First-principles data

r2SCAN meta-GGA gives amorphous indium gallium oxide (In:Ga = 1:1 in atomic ratio) with interstitial oxygen (at a site where it rests at charge 0 as a peroxide ion, with O bonded to In at 2.17 Å, In at 2.19 Å, and O bonded to Ga at 1.96 Å, Ga at 2.20 Å, In at 2.29 Å) (remark: a learned potential made the glass; not checked against measurements, and a related check on crystals missed; one site in one model) a charge-state transition level (0/-2) referenced to the VBM of 0.93 eV.
rev-vdW-DF2 predicts that Cu(111) with adsorbed CH2C(CH2)NH2 has a minimum adsorbate–surface C–Cu distance of 2.11 Å, a minimum adsorbate–surface N–Cu distance of 2.17 Å, an adsorbate C–C bond length of 1.42 Å and a d_C–N of the adsorbed species of 1.42 Å.
HSE06 hybrid DFT gives a vacant Ga site in CuAu-I ordered In0.5Ga0.5As (total spin moment of 1 μB in the -2 charge state and 0 μB in the -3 charge state) a charge-state transition level (-2/-3) referenced to the VBM of 0.56 eV and a charge-state transition level (-2/-3) under the CBM of 0.07 eV.
HSE06 hybrid DFT predicts that Sc,Nb-codoped polar orthorhombic ZrO2 (Pca2₁) with 3.12% Sc and 3.12% Nb on the cation sites (no applied stress, random alloy modelled by one Zr30ScNbO64 SQS, single-domain, axis convention: 1 the longest axis, 3 parallel to P on the fluorite-referenced branch) (remark: not checked against measurements) has a stiffness tensor element c11 of 339 GPa, a stiffness tensor element c22 of 399 GPa, a stiffness tensor element c33 of 394 GPa, a stiffness tensor element c23 of 128 GPa, a stiffness tensor element c13 of 95 GPa and a stiffness tensor element c12 of 128 GPa.
DLPNO-CCSD(T)/CBS//B3LYP-D4 plus ωB97M-V/SMD solvation with no outer waters and a literature proton hydration energy gives the aqueous-phase deprotonation step [TeO(OH)2(H2O)] → [TeO2(OH)]⁻ + H2O + H⁺ (remark: the same calculation in ωB97M-V/SMD missed its lab check; the method's mean absolute error on like measurements is 4.4 log units) a pKa (25 °C) of 6.3.
r2SCAN with half a core hole predicts that an O atom (neighbours Zn at 1.98 Å (which has 4 O), In at 2.14 Å (6 O), In at 2.23 Å (6 O), In at 2.24 Å (6 O)) in amorphous oxide with a metal composition of In:Ga:Zn = 3:1:2 (sample 2, generated by quenching, no defect introduced, smeared by 1 eV, energy axis anchored to the peak position measured for ZnO) (remark: such values missed their lab check; a learned potential made the glass) has a X-ray absorption onset E_onset at the O K edge (0.25 Mb criterion) of 531.58 eV, a spectral centroid Ec of the oxygen K-edge absorption in the range 528 to 548 eV of 538.50 eV, an oxygen K-edge absorption peak energy (1st of 6 peaks) of 533.3 eV, a position of the 2nd of 6 oxygen K-edge absorption peaks of 534.5 eV, an O K-edge XANES peak position (peak 3 of 6) of 536.5 eV and a location of the 4th of 6 maxima in the O K-edge absorption cross-section of 537.9 eV.
ωB97X-D3(BJ) gives the gas-phase ligand-exchange reaction WOF4 + Zn(C2H5)2 → WO(C2H5)F3 + Zn(C2H5)F a ΔrS(298 K, 1 bar) of 3.6 J/(mol K) and a ΣZPE(products) − ΣZPE(reactants) of 1.5 kJ mol⁻¹.
rev-vdW-DF2 gives AlMeCl2 adsorbed on bare W(110) (intact molecule, surface coverage 0.88 nm^-2) (remark: at best metastable, as a reacted form is lower in r2SCAN+rVV10) a shortest Al-W bond length between adsorbate and surface of 2.71 Å.
RPBE ΔSCF on r2SCAN+rVV10 geometries gives an N atom (in C2H6N; bonded to 2 C, and to Si of the surface) of reacted Ta(NMe2)5 (split into C8H24N4Ta (on Co and Si) and C2H6N (on Si)) on pristine CoSi2(111) terminated by a complete Si–Co–Si triple layer (adsorbed at an areal density of 0.91/nm²) (remark: its lab check passed, but had no case like this; other products may be lower) an EB(N 1s) (EF = 0, calibrated to one experimental line) of 398.03 eV.
r2SCAN+rVV10 gives layered hexagonal phase of GaN with an indium cation fraction of 33.3%, constrained to stay flat (epitaxially strained to the (0001) plane of the wurtzite phase at +1% biaxial strain, single Ga32In16N48 SQS) a Q_Bader(Ga), mean of 1.67 e, a Q_Bader(In), mean of 1.63 e and a Q_Bader(N), mean of -1.66 e.
rev-vdW-DF2 on r2SCAN+rVV10 geometries predicts that the reaction Si-N + NH3 → Si-NH2 + H-N of one molecule with one Si-N bond in a-Hf2Si2O5N2 (a single 1.69 Å bond taken as typical, Si under attack has 2 Si–O and 2 Si–N bonds, leaving N bridges 3 Si with angles of 120° and 151° to the attacked bond) (remark: barely checked against measurements; a learned potential made the glass; other bonds change too; probably about 0.2 eV too low, to judge by coupled cluster on molecules; the search is unsure in glasses with a metal; the attacked bond doesn't fully break) has a barrier height ΔE‡ relative to the infinitely separated molecule and glass of 2.08 eV.
rev-vdW-DF2 predicts that HF* dissociation into F* and H* on CO-covered Ru(0001) (CO coverage 3.9 nm⁻²) (slab area 1.02 × 10⁻¹⁴ cm² per cell) (remark: this method missed its lab check on clean surfaces' barriers) has an activation energy (Ea) relative to the adsorbed reactant state of 0.56 eV and an activation barrier for the back reaction starting from separately adsorbed products of 1.12 eV.
r2SCAN meta-GGA gives a Zn atom (bonded to 4 O; 2.99 Å from the defect) at interstitial H (charge -1; as H on metal; nearest metals Ga at 1.6 Å, Zn at 2.0 Å, In at 2.7 Å, Zn at 3.0 Å and Zn at 3.3 Å) in amorphous oxide with a metal composition of In:Ga:Zn = 4:2:3 (remark: not checked against measurements; a learned potential made the glass; usually not the lowest form at this charge; without the cell's charged background, about 0.2 eV higher per unit of positive charge; with the core hole its sign may differ) an initial-state Zn 1s core-level shift (CLS) from the mean Zn binding energy in the defect-free film of 0.08 eV and a defect-induced initial-state shift in the Zn 1s binding energy of the same atom of -0.44 eV.
r2SCAN on r2SCAN+rVV10 geometries gives a C atom (bonded to 3 H and Si; one of 3 alike) of intact adsorbed SiMe3Cl on clean C54 TiSi2(001) surface (adsorbed at an areal density of 0.64/nm²) (remark: the thin slab distorts; the surface is metastable, as it has a lower form; at best metastable, as a reacted form is lower) an atoms-in-molecules (AIM) charge on C in the ground state of -0.75 e and a range (max − min) of C 1s shifts over like atoms in the initial-state approximation of 0.24 eV.
PBEsol + Landauer transport predicts that the Si-terminated fluorite NiSi2(111) / 7 atomic planes of Ti-terminated rock-salt TiN(111) / Si-terminated fluorite NiSi2(111) junction (bottom-to-top order, 7:12:7 commensurate interface supercell (surface cells per layer), max. strain 1.9%, layer-to-layer twist of close-packed rows 11°, then 11°, top electrode twinned with respect to the bottom one) (remark: the same calculation in r2SCAN missed its lab check on sharp joins of pure metals; an idealized interface) has an AR of 7.36 fΩ m², a ⟨R⟩, average electron reflection probability of 81.5 % and an areal Landauer conductance of 0.1107 ×10¹⁵ S/m².
HSE06 hybrid DFT predicts that a Se substitutional on N in w-aluminum nitride (in the q = -1 charge state) has a smallest eigenvalue of the on-site force-constant matrix of Se of 15.8 eV/Å², an on-site force constant of Se along the intermediate principal axis of 19.1 eV/Å² and an on-site force constant of Se along the stiffest direction of 19.5 eV/Å².